Task: estimate the PBEsol result for a neutral Rh-on-Cu antisite (next to 6 Cu, 4 Pt and 2 Rh) in RhPt2Cu5 (I4/mmm) (32-atom cell, from the pure elements).
Answer: formation energy 0.2 eV

Task: estimate the PET-OMat-S (machine-learned potential) result for a neutral V_{Ni} center (site 1 of 4) in Fe2Ni9Zn (P4/mmm) (48-site supercell, all Δμ = 0 relative to the elemental phases).
Answer: formation energy 1.3 eV

Task: estimate the MACE-MPA-0 (machine-learned potential) result for a neutral V_{Zr} center in ZrMnRh2 (P4/mmm) (32-site supercell, all Δμ = 0 relative to the elemental phases) (remark: not the ground state).
Answer: formation energy 3.3 eV

Task: estimate the rVV10 result for a neutral Hf vacancy (next to 6 S) in Hf2Sn3S4Se6 (P3m1) (45-atom cell, from the pure elements).
Answer: formation energy 7.7 eV

Task: estimate the PET-OMat-S (machine-learned potential) result for a neutral V_{Ni} center in MnPdNi2 (P4/mmm) (32-site supercell, all Δμ = 0 relative to the elemental phases).
Answer: formation energy 1.4 eV

Task: estimate the HSE06 result for a neutral V_{Sc} center (site 1 of 3) in Sc3PTe (P-1) (30-site supercell, all Δμ = 0 relative to the elemental phases) (remark: doubtful: it includes the strain energy of another functional's geometry).
Answer: formation energy 1.4 eV

Task: estimate the r2SCAN result for a neutral H interstitial in Hf9In2Al (P4/mmm) (24-atom cell, from the pure elements).
Answer: formation energy -0.7 eV

Q: What does r2SCAN give for a neutral V_{Br} center in BaH2O7Br2 (C2/c) (24-site supercell, all Δμ = 0 relative to the elemental phases)?
A: The formation energy is 1.2 eV.

Task: estimate the MACE-MPA-0 (machine-learned potential) result for a neutral Pt_{Ag} center (site 3 of 7) in Pt5Ag7 (Pm) (36-atom cell, Pt-rich growth conditions).
Answer: formation energy 0.1 eV

Task: estimate the r2SCAN result for a neutral Al_{Fe} center in LuFe4Al8 (I4/mmm) (26-site supercell, all Δμ = 0 relative to the elemental phases).
Answer: formation energy 0.7 eV

Q: What does PBEsol give for a neutral V_{Ge} center in SnGeSe4 (P-42c) (24-site supercell, all Δμ = 0 relative to the elemental phases)?
A: The formation energy is 1.3 eV.

Task: estimate the BLYP result for a neutral V_{Ba} center (next to 5 Ag and 2 Ga) in Ba4Ag3Ga (Pmm2) (32-site supercell, all Δμ = 0 relative to the elemental phases) (remark: doubtful: it includes the strain energy of another functional's geometry).
Answer: formation energy 1.7 eV

Task: estimate the SevenNet-l3i5 (machine-learned potential) result for a neutral Ti_{i} center in TiPt4Se5Te5 (P3m1) (45-site supercell, all Δμ = 0 relative to the elemental phases) (remark: doubtful: it includes the strain energy of another functional's geometry).
Answer: formation energy -1.8 eV

Q: What does optB86b-vdW give for a neutral V_{Sn} center in Zr5BSn3 (P63/mcm) (36-site supercell, all Δμ = 0 relative to the elemental phases) (remark: doubtful: it includes the strain energy of another functional's geometry)?
A: The formation energy is 3.8 eV.

Q: What does PBEsol give for a neutral V_{Pd} center in MgPd2Zn (I4/mmm) (32-site supercell, all Δμ = 0 relative to the elemental phases)?
A: The formation energy is 1.7 eV.

Q: What does SevenNet-0 (machine-learned potential) give for a neutral V_{O} center in AgNCO (R-3) (24-site supercell, all Δμ = 0 relative to the elemental phases) (remark: doubtful: it relaxed to a cell whose proportions differ from the given one's by over 8%)?
A: The formation energy is 0.5 eV.

Q: What does MACE-MPA-0 (machine-learned potential) give for a neutral V_{S} center (next to 2 La and 4 Tl) in LaTl5S4 (P-1) (30-site supercell, all Δμ = 0 relative to the elemental phases)?
A: The formation energy is 2.3 eV.

Task: estimate the r2SCAN result for a neutral V_{Rh} center (4-fold site) in MgRh6Si4 (P-6m2) (33-site supercell, all Δμ = 0 relative to the elemental phases).
Answer: formation energy 1.8 eV

Q: What does r2SCAN+SOC give for a neutral Au_{Ag} center (site 1 of 3) in Au4Ag3Bi (Pmma) (32-site supercell, all Δμ = 0 relative to the elemental phases) (remark: doubtful: it includes the strain energy of another functional's geometry)?
A: The formation energy is 0.1 eV.

Task: estimate the r2SCAN result for a neutral V_{S} center in KCuS (P63/mmc) (24-site supercell, all Δμ = 0 relative to the elemental phases).
Answer: formation energy 3.7 eV

Q: What does HSE06 give for a neutral Ru_{La} center (17-fold site) in La3Ru2Zn9 (C2/m) (28-site supercell, all Δμ = 0 relative to the elemental phases) (remark: doubtful: it includes the strain energy of another functional's geometry)?
A: The formation energy is 2.8 eV.

Task: estimate the LDA result for a neutral V_{Rh} center in a sheet of Nb2RhS6 (45-site supercell, all Δμ = 0 relative to the elemental phases) (remark: doubtful: it includes the strain energy of another functional's geometry).
Answer: formation energy 3.0 eV

Task: estimate the PET-OMat-S (machine-learned potential) result for a neutral Pt_{Sc} center (4-fold site) in Sc6PtSe2 (P-62m) (27-site supercell, all Δμ = 0 relative to the elemental phases).
Answer: formation energy -0.9 eV

Task: estimate the PET-OMat-S (machine-learned potential) result for a neutral V_{Co} center (next to 2 Co, 4 Fe and 6 Pd) in Fe2Co3Pd3 (P-4m2) (32-site supercell, all Δμ = 0 relative to the elemental phases).
Answer: formation energy 1.2 eV